Computed values

[r2SCAN] tetragonal ordered MgS0.5Se0.5 in I-42d, (110)-oriented surface, 10.2 Å slab: CBM depth below vacuum = 2.88 eV
[r2SCAN+rVV10] monoclinic ZnCu2SiSSe3 in Cm, (010)-oriented surface, 15.4 Å slab: CBM depth below vacuum = 4.06 eV
[r2SCAN] tetragonal AgBaSb in I41md, (100)-oriented surface, 4.7 Å slab: CBM depth below vacuum = 1.52 eV
[HSE06] orthorhombic MnRbCs2O4 in Imm2, (100)-oriented surface, 12.5 Å slab: CBM depth below vacuum = 1.50 eV
[r2SCAN+D3(BJ)-ATM] rhombohedral SnLiS2 in R-3m, (10-10)-oriented surface, 4.3 Å slab (remark: doubtful: a label or description may not fit the structure that was computed): CBM depth below vacuum = 4.51 eV
[HSE12s] LaAuSTe in R-3m, sheet, 1 layer (remark: doubtful): CBM depth below vacuum = 4.77 eV
[r2SCAN+D3(BJ)] rhombohedral HfS2 in R-3m, two-dimensional (2D) nanosheet, 1 monolayer: CBM depth below vacuum = 5.05 eV
[PBEsol+D3(BJ)] ordered Sn0.5Ge0.5S0.75Se1.25, two-dimensional (2D) nanosheet (remark: doubtful): CBM depth below vacuum = 5.71 eV
[r2SCAN] orthorhombic SnLa2O5 in Pbam, (010)-oriented surface, 9.7 Å slab: CBM depth below vacuum = 1.61 eV
[HISS] Sr2Ag2ZrS5 in C2/m, (010) surface, 3.9 Å film: CBM depth below vacuum = 2.53 eV
[PBEsol] rhombohedral ordered Ba0.5Sr0.5Se0.5Te0.5 in R3m, (11-20)-oriented surface, 4.6 Å slab: CBM depth below vacuum = 2.06 eV
[SOGGA] monoclinic NbAlO4 in C2/c, (010)-oriented surface, 15.1 Å slab: CBM depth below vacuum = 4.15 eV
[r2SCAN] trigonal ordered Sr0.5Ca0.5AgAs in P-3m1, (11-20)-oriented surface, 8.9 Å slab: CBM depth below vacuum = 3.29 eV
[r2SCAN] monoclinic In3PSb2 in Cm, (010)-oriented surface, 13.4 Å slab: CBM depth below vacuum = 4.00 eV
[r2SCAN+rVV10] tetragonal ZnO in I4cm, (110)-oriented surface, 4.5 Å slab: CBM depth below vacuum = 4.26 eV [measured: ZnO (P63mc): electron affinity 4.2 eV (approximate)]
[HSE06] half-Heusler RhHfAs, (110)-oriented surface, 12.7 Å slab: CBM depth below vacuum = 3.63 eV
[vdW-DF-cx] Pb4O2SBr2 in C2/m, sheet, 2 layers: CBM depth below vacuum = 3.68 eV
[LDA] rhombohedral TiCl2 in R3m, two-dimensional (2D) nanosheet, number of layers: 4: CBM depth below vacuum = 3.65 eV
[HSE12+SOC] rhombohedral Ba2PI in R-3m, (11-20)-oriented surface, 11.7 Å slab: CBM depth below vacuum = 1.61 eV
[HSE06] Li2O in Fm-3m, (311) surface, 13.8 Å film: CBM depth below vacuum = 1.17 eV
[PBEsol] rhombohedral ordered In0.75Ga0.25As0.25Sb0.75 in R3m, (11-20)-oriented surface, 8.9 Å slab: CBM depth below vacuum = 3.93 eV
[r2SCAN+rVV10] WSTe, bismuth substitutional on tellurium in a sheet, 1 in every 12 substituted (remark: doubtful): CBM depth below vacuum = 4.71 eV
[r2SCAN] tetragonal Sr2Ca2SbBiO in I4mm, (100)-oriented surface, 9.5 Å slab: CBM depth below vacuum = 2.43 eV
[PBEsol] hexagonal ScCsS2 in P63/mmc, (11-20)-oriented surface, 7.7 Å slab: CBM depth below vacuum = 2.15 eV
[optB86b-vdW] monoclinic Pb3SSeTe in C2/m, (100)-oriented surface, 13.0 Å slab: CBM depth below vacuum = 3.92 eV
[HSE06] CaBa2TeO6, (110)-oriented film, ~12 Å thick, outermost O replaced by S: CBM depth below vacuum = 3.54 eV
[LDA] ScSiSe3, thallium substitutional on silicon in a sheet, 1 in every 8 substituted: CBM depth below vacuum = 5.65 eV
[HSE06] TmVO4 in I41/amd, (110) surface, 5.0 Å film: CBM depth below vacuum = 4.07 eV
[TM] K2NaNbSe4, (100) film, about 12 Å thick (on the ordered crystal's own axes), with S for the outermost Se (remark: doubtful: the cell isn't fully relaxed): CBM depth below vacuum = 3.70 eV
[r2SCAN] ScI3, titanium substitutional on scandium in a sheet, 1 in every 8 substituted: CBM depth below vacuum = 4.76 eV
[PBEsol+D3(BJ)] tetragonal ordered Mg0.5Cd0.5S0.5Se0.5 in P4/mmm, (110)-oriented surface, 10.9 Å slab: CBM depth below vacuum = 4.96 eV
[r2SCAN+D3(BJ)-ATM] PtSnO4, neutral vacancy on the oxygen sublattice (next to 2 Pt and 1 Sn) in a sheet, supercell of 36 atoms (remark: doubtful): CBM depth below vacuum = 5.90 eV